Q: What does DFT (r2SCAN) give for a (0 1 0)-oriented surface of NbHfN2 (Pbcm) (10.5-Å-thick slab)?
A: The work function is 3.55 eV.

Task: estimate the BEEF-vdW result for CuNi2Co (I-4m2).
Answer: density of electronic states g(E) within roughly 0.4 eV on either side of the Fermi level 1.151 states/eV per atom, DOS spin polarization near EF -67.60 % and maximum site-projected spin moment 1.683 μ_B